{"compound": "HfTiNi₂Cu₂In₂", "space_group": "P4̄m2", "system": "P4̄m2 ordering, 33% unlike pairs", "method": "DFT-PBEsol", "N(E) within ~0.4 eV of E_F [states/eV per atom]": 0.488, "relative energy taking the P4̄m2 atomic ordering with 100% unlike-species pairs as zero [meV/atom]": 82.89}
{"compound": "Yb4SiSe3", "space_group": "P2/c", "method": "HSE12s", "remark": "doubtful", "N(E) within ~0.4 eV of E_F [states/eV per atom]": 0.434}
{"compound": "Nb6MoRu", "space_group": "Cmmm", "method": "DFT-PBEsol", "N(E) within ~0.4 eV of E_F [states/eV per atom]": 0.733, "energy relative to the I4/mmm ordering [meV/atom]": 0.246}
{"compound": "C₁₈H₁₀Cl₂As₂O₄", "space_group": "P2₁/c", "method": "HSE06+D3(BJ)", "N(E) within ~0.4 eV of E_F [states/eV per atom]": 0.060}
{"compound": "NbRu5CoAl5", "space_group": "I-4m2", "method": "HSEsol+SOC", "N(E) within ~0.4 eV of E_F [states/eV per atom]": 0.326}
{"compound": "Co₆Mg₃Al₂Si", "space_group": "Immm", "system": "at 3 GPa", "method": "DFT-HSE06", "N(E) within ~0.4 eV of E_F [states/eV per atom]": 0.203}
{"compound": "MnAu2Ga", "space_group": "Pmmm", "method": "TM", "N(E) within ~0.4 eV of E_F [states/eV per atom]": 0.460, "largest on-site spin moment [Bohr magnetons]": 3.772}
{"compound": "Pd₃Fe₇", "space_group": "C2/m", "system": "treated as non-magnetic", "method": "r²SCAN+rVV10", "N(E) within ~0.4 eV of E_F [states/eV per atom]": 1.744}
{"compound": "FeSi5", "space_group": "I4/mcm", "method": "DFT (LDA)", "N(E) within ~0.4 eV of E_F [states/eV per atom]": 0.495}
{"compound": "NiGa₂S₄", "space_group": "C2/m", "system": "biaxial ε_∥ = -4.5%, (001) plane", "method": "rev-vdW-DF2", "N(E) within ~0.4 eV of E_F [states/eV per atom]": 0.290, "largest on-site spin moment [Bohr magnetons]": 0.866, "energy relative to the unstrained structure [meV/atom]": 38.17, "avg. in-plane stress (+ = tension) [GPa]": -7.325}
{"compound": "NbSeS", "space_group": "Pm", "method": "LAK", "N(E) within ~0.4 eV of E_F [states/eV per atom]": 0.554}
{"compound": "ZnFe2O4", "space_group": "Imma", "method": "vdW-DF-cx", "N(E) within ~0.4 eV of E_F [states/eV per atom]": 0.216, "spin polarization around the Fermi energy [%]": 20.76, "largest on-site spin moment [Bohr magnetons]": 3.693, "observed": "ZnFe2O4 (spinel, Fd-3m): ordered moment = 4 μB (for Fe, extrapolated to 0 K)"}